Calculated properties

* amorphous Al₂O₃ with 7.2 OH per 100 Å² of surface, reaction O-H* + WF6 → O-WF5* + HF at a full inhibitor layer of bis(dimethylamino)dimethylsilane (bound by SiMe2(NMe2)2 + H* → SiC4H12N* + C2H7N; 1.8 per nm²), less one molecule per cell,, 1.11 nm² cell: r2SCAN+rVV10 (remark: one patch of a glass that a learned potential made; the slab has a lower form) reacting H-F distance at the transition state 1.14 Å, reacting W-O distance at the transition state 1.93 Å, reacting O-H distance at the transition state 1.21 Å, reacting W-F distance at the transition state 2.24 Å
* polar orthorhombic (Pca21) ZrO2 with Ca on 6.25% of the cation sites and W on 6.25% of the cation sites, stress-free, one quasi-random Zr28Ca2W2O64 cell: LDA mean static k value at fixed strain 25.7, clamped static relative permittivity along a (long axis) 22.1, ε22^S (static) 28.0, εcc(0) at fixed strain, c being the polar axis 27.1
* amorphous TiO₂ with 4.1 OH per 100 Å² of surface, reaction O-H* + Hf(NMe2)4 → O-Hf(NMe2)3* + HNMe2 (Hf(NMe2)4 = tetrakis(dimethylamido)hafnium) at a full inhibitor layer of aniline (bound by aniline + OH* → C6H6N* + H2O; 2.7 per nm²), 1.46 nm² cell, gas at 10 Pa: transition-state theory on r2SCAN+rVV10 (remark: not checked against measurements; a surface atom is drawn up, over an unknown barrier; one patch of a glass that a learned potential made; with estimated vibrations) log10 of the reverse rate constant in s⁻¹ at 250 °C 5.2, EA (Arrhenius) for volatile product desorption at 250 °C 1.41 eV, log₁₀ of the Arrhenius prefactor for desorption of the gaseous reaction product, in s⁻¹, at 250 °C 18.0, 250 °C desorption rate constant of the gaseous product, as log10(k/s⁻¹) 4.4
* wurtzite GaN with Dy on 4.17% of the cation sites, stress-free, one quasi-random Ga46Dy2N48 cell, single domain: r2SCAN (remark: not checked against measurements) elastic tensor component C11 339 GPa, elastic tensor component C12 131 GPa, elastic tensor component C13 101 GPa, elastic tensor component C33 365 GPa, elastic tensor component C44 91 GPa
* the gas-phase dissociative ionization e⁻ + GaH3(PH3) → GaH2(PH3) + H⁺ + 2 e⁻: r2SCAN-D4//ωB97X-D3(BJ) (remark: not checked against measurements) thermochemical threshold at 0 K 16.89 eV
* reduced-density amorphous InGaZnO₄ (ρ = 5.24 g cm⁻³), O atom (bonded to 1 In and 2 Ga; 2.84 Å from the defect) at an O vacancy holding one H (charge -1; as H on metal; the missing O was bonded to 2 Ga and 1 Zn; nearest metals Ga at 1.7 Å, Ga at 1.8 Å, Zn at 3.1 Å, Zn at 3.3 Å and In at 3.4 Å): HSE06 on r2SCAN geometries (remark: such values missed their lab check; a learned potential made the glass; metals trap two of the electrons, and in HSE06 such forms are almost never as stable as charge +1) ¹⁷O NMR quadrupolar coupling parameter C_Q 4.59 MHz
* monoclinic hafnia, interstitial Fe, charge +2, spin 2, about Ci symmetry, nucleus: Hf with 7 O at 2.03 to 2.24 Å, 3.79 Å from the atom with the most spin, mean of 2 alike: HSE06 (remark: hardly checked against measurements for such a metal; the isotropic part lacks core polarization) Hf-177 isotropic HFCC 1.60 MHz, dipolar ¹⁷⁷Hf hyperfine coupling constant T (A∥ = a_iso + 2T) 0.21 MHz
* an O vacancy in amorphous In-Zn oxide (In:Zn = 1:1), 162-atom sample no. 1: HISS + transition-state theory with r2SCAN prefactors (remark: a learned potential made the glass; not checked against measurements; corrected for the glass's own relaxation) log10 of the effective defect diffusivity in cm²/s at 100 °C, Fermi level at the conduction band minimum, including trapping at charge 0 -18.5, log10 of the effective defect diffusivity in cm²/s at 200 °C, Fermi level at the conduction band minimum, including trapping at charge 0 -14.7, log10 of the effective defect diffusivity in cm²/s at 300 °C, Fermi level at the conduction band minimum, including trapping at charge 0 -12.3, log10 of the effective defect diffusivity in cm²/s at 400 °C, Fermi level at the conduction band minimum, including trapping at charge 0 -10.6
* x = 1.75 composition of a-SiOₓ modeled by Si₄₀O₇₀, one Ar atom, at one cell's lowest site, centred 3.2 Å from the nearest atom of the undisturbed glass, closest contact Ar to O 3.25 Å, at rest: r2SCAN+rVV10 (remark: the glass is a bond-switching model) Bader charge on Ar 0.00 e, greatest distance moved by any atom of the glass 0.05 Å, glass strain energy 0.00 eV
* gas-phase reaction PMeCl2 → PCl2 + Me: r2SCAN-D4//PBE0-D3(BJ) ΔH_diss(298 K) of the bond 268.0 kJ/mol
* Gd,Ti-codoped polar orthorhombic (Pca2_1) HfO₂ with Gd on 12.5% and Ti on 6.25% of the cation sites and compensating vacancies on 3.12% of the O sites, stress-free, one quasi-random Hf26Gd4Ti2O62 cell, uniform polarization reversal through the tetragonal structure: r2SCAN+rVV10 (remark: not checked against measurements; the polar phase is strongly distorted; the tetragonal structure is distorted; the reversed state isn't stable) barrier for reaching the tetragonal structure 41.6 meV per formula unit
* adsorbed MoI₄ + adsorbed H → adsorbed MoI₃ + adsorbed HI on Si-terminated Mo₃Si(110): harmonic transition-state theory on optB88-vdW//rev-vdW-DF2 (remark: the same calculation in rev-vdW-DF2 missed its lab check on barriers; the barrier may be too low, as DFT didn't follow the whole path) log10 of the forward rate coefficient in s⁻¹ per surface site at 200 °C, for unit coverages of the reactants -0.6, log10 of the forward rate coefficient in s⁻¹ per surface site at 300 °C, for unit coverages of the reactants 2.1, log10 of the forward rate coefficient in s⁻¹ per surface site at 400 °C, for unit coverages of the reactants 4.0, log10 of the backward rate constant in site⁻¹ s⁻¹ at 300 °C and unit coverages 1.9
* gaseous SnMe3(iPr), name: isopropyltrimethyltin: binary-encounter-Bethe (BEB) theory on Hartree-Fock orbitals with an ωB97M-V threshold (remark: not checked against measurements) maximum total electron-impact ionization cross section 21.1 Å², electron energy E_max at peak ionization cross section 70 eV
* rutile TiO2 with 4 Ga for Ti and 4 Ta for Ti in 8 formula units, lowest arrangement found, stress-free, space group P-421m, the ideal rutile cell's axes a ≤ b: PBEsol (remark: the same calculation in r2SCAN+rVV10 missed its lab check; undoped rutile TiO2 comes out much too soft) soft-mode frequency ωs in the a direction 97 cm^-1, polar soft-mode frequency ωSM along b 97 cm^-1, ω_soft (E ∥ c) 283 cm^-1, soft-mode fraction of the ionic dielectric constant along a 0.20, Δε_soft/ε_ion along b 0.20, soft-mode dielectric strength normalised to the sum over all polar phonons (E ∥ c) 0.40
* layered hexagonal ZnO with buckling suppressed by constraint, clamped to the wurtzite phase's (0001) plane at -3% biaxial strain: LDA (remark: not checked against measurements) relative energy (wurtzite film = 0) 490.4 meV per formula unit
* gas-phase dissociative electron attachment e⁻ + AlMe2(OMe) → AlMe2 + OCH3⁻: B2GP-PLYP-D3(BJ)//ωB97X-D3(BJ) (remark: not checked against measurements) thermochemical threshold at 0 K 3.51 eV
* clean Au(111) single-crystal surface, ordered monolayer of the thiol C10H5F17S (R-SH → RS* + ½ H2, R = 1H,1H,2H,2H-perfluorodecyl), 2.29 molecules per nm², 1 per cell: optB88-vdW on rev-vdW-DF2 geometries (remark: not checked against measurements; without the metal adatoms that real thiolates bind; without the herringbone reconstruction) ΔE_rxn per molecule (vs uncoated surface + gas, negative if favourable) -1.70 eV
* gas-phase dissociation ReO(OMe)⁺ → Re(OMe) + O⁺: ωB97M-V//ωB97X-D3(BJ) (remark: not checked against measurements) D(0 K) 12.48 eV
* two-atom system of uncharged Ne and S in free space, lowest electronic state found, spin-unrestricted: scalar-relativistic r2SCAN net number of unpaired electrons at 1.5 Å 0.00, net number of unpaired electrons at 1.6 Å 0.00, net number of unpaired electrons at 1.8 Å 2, net number of unpaired electrons at 2 Å 2, net number of unpaired electrons at 2.2 Å 2, net number of unpaired electrons at 2.4 Å 2
* (2×2)-O_fcc/Ir(111) at θ_O = 0.25, Cl atom (bonded to Cl, and to Ir of the surface) of intact adsorbed Cl2, coverage 0.98 per nm²: r2SCAN+rVV10 (remark: at best metastable, as a reacted form is lower) internuclear distance of the chlorine-chlorine bond 2.24 Å, interatomic distance of the Cl-Ir bond (adsorbate to substrate) 2.29 Å, vertical distance above the highest heavy atom of the adsorbate-free surface 1.0 Å
* AlCl3 adsorbed on GaN(0001), with three F for every four top Ga atoms, coverage 0.95 per nm², intact: r2SCAN+rVV10 (remark: not checked against measurements; partly dissociated, with a bond stretched by over 18%; the slab has an unscreened polarization field; counts from the monomer, though the vapour can be largely dimers; at best metastable, as a reacted form is lower in r2SCAN+rVV10; a bond of the surface opens) binding energy to the surface (negative if bound) -3.68 eV
* surface reaction TiI_ad → Ti_ad + I_ad on the Al termination of γ-TiAl(110): rev-vdW-DF2 (remark: this method missed its lab check) forward activation barrier from the adsorbed reactant 0.88 eV
* ordered Sc₀.₁₂₅Al₀.₈₇₅N (Cm), B replacing Al, an ordered alloy, on the 4b site with 4 N neighbours at a mean 1.89 Å: G₀W₀@r2SCAN + r2SCAN relaxation energies (remark: a charge may not be stable; the host's gap may be too narrow; a doubtful quasiparticle; not converged with the cell's size; not checked against measurements) charge-state transition level (0/-1) referenced to the VBM 5.81 eV
* H in-diffusion at Si-terminated CoSi₂(111), 2.0 H atoms/nm², from its most stable site up to 2.58 Å deep to that 2.58 to 5.16 Å deep: BEEF-vdW on rescaled rev-vdW-DF2 geometries (remark: not checked against measurements; the thin clean slab is slightly more stable with its upper planes slid) ZPE-uncorrected overall barrier 0.29 eV
* In-Zn-O in the amorphous phase (In:Zn at. ratio 2:1), H atom (neighbours Zn at 1.73 Å (which has 3 O), In at 1.91 Å (5 O); nearest O at 2.60 and 2.62 Å; H at 2.18 Å) with the most spin in its sphere at an O vacancy holding two H (charge +1; as two H on metals; the missing O was bonded to 2 In and 2 Zn; nearest metals Zn at 2.1 Å, In at 2.3 Å, In at 2.5 Å, In at 3.0 Å and Zn at 3.3 Å): HSE06 on r2SCAN geometries (remark: a learned potential made the glass; the structure isn't a minimum in HSE06; this form is never the stable one in HSE06) s-projected atomic spin population (PAW sphere) 0.084 electrons
* (0001) surface of β-Si₃N₄ bearing 6.0 NH₂ and 6.0 NH per square nanometer, band of the antisymmetric N-H stretch of weakly hydrogen-bonded NH2 bonded to Si (3 modes per cell) at the reacting site before the step N-H* + HfCp(NMe2)3 → N-Hf(C5H5)(NMe2)2* + HNMe2, 1.5 nm² cell: r2SCAN+rVV10 (remark: such values missed their lab check in r2SCAN+rVV10; rough for a hydrogen-bonded group) Morse-corrected vibrational frequency 3441 cm^-1
* c-indium(III) oxide, Co replacing In, charge 0, spin 2, on the In site with 6 O at a mean 2.18 Å, about S6 symmetry, nucleus: In with 6 O at 2.13 to 2.24 Å, 3.81 Å from the atom with the most spin, mean of 6 alike: PBEsol on HSE06 geometries (remark: the sign means little, as η is near 1) ¹¹⁵In nuclear quadrupole coupling constant 111 MHz
* titanium monosilicide (Pnma), (110)-oriented surface, outer planes as cut: Ti/Si/Si/Ti at depths of 0.0/0.4/0.7/1.1 Å, axes: 6.5 × 3.6 × 5.0 Å: RPBE//rev-vdW-DF2 (remark: not checked against measurements) γ_surf 1.6 J m⁻²
* amorphous SiO₂ with 4.1 OH per 100 Å² of surface, reaction O-[C3H9Si]* + HfCp(OMe)3 → O-Hf(C5H5)(OMe)2* + [C3H9Si]OMe (HfCp(OMe)3 = (cyclopentadienyl)trimethoxohafnium) at a full inhibitor layer of (dimethylamino)trimethylsilane (bound by SiMe3(NMe2) + H* → SiC3H9* + C2H7N; 2.8 per nm²), 1.45 nm² cell, gas at 10 Pa: transition-state theory on rev-vdW-DF2//r2SCAN+rVV10 (remark: not checked against measurements; one patch of a glass that a learned potential made; the slab has a lower form; with estimated vibrations) log10 of the surface reaction rate constant relative to the adsorbed state, k in s⁻¹, T = 250 °C -8.9
* B3 aluminum arsenide, W replacing Al, charge +1, 2 unpaired electrons, no free-carrier scattering, 1e20 defects/cm³: r2SCAN + T-matrix and Boltzmann transport (remark: this method missed its lab check on dopants that give free carriers; leaves out scattering by the defect's spin or reorientation) mean inverse phonon lifetime at 0.5 THz from the defect mass difference alone 0.076 ns⁻¹, mean inverse phonon lifetime at 1 THz from the defect mass difference alone 1.9 ns⁻¹, mean inverse phonon lifetime at 1.5 THz from the defect mass difference alone 28 ns⁻¹, mean inverse phonon lifetime at 2 THz from the defect mass difference alone 200 ns⁻¹, mean inverse phonon lifetime at 3 THz from the defect mass difference alone 47 ns⁻¹, mean inverse phonon lifetime at 4 THz from the defect mass difference alone 42 ns⁻¹
* H interstitial at the coincidence-lattice interface between Si-terminated CoSi₂(111) and Ti(0001), one solute atom per 0.86 nm², matched at 7:12 surface cells, rotated by 10.9°, Ti strained by -2.2% and -2.2%: r2SCAN (remark: this method missed its lab check; an idealized interface, with no sites tried inside the Ti; the partner has distorted; the fracture surfaces are metastable; the host has moments that may be an artifact; the interface was relaxed in a higher electronic state; the conductor would break within itself first) free-surface minus interface segregation energy per solute atom (Rice-Wang, negative = embrittling), with the solute on the CoSi₂ fracture surface 0.35 eV, ΔW_sep/A, solute on the CoSi₂ fracture surface 0.07 J m⁻²
* the gas-phase ion-pair formation e⁻ + CrCl → Cr⁺ + Cl⁻ + e⁻: B2GP-PLYP-D3(BJ)//ωB97X-D3(BJ) (remark: not checked against measurements) thermochemical threshold at 0 K 7.10 eV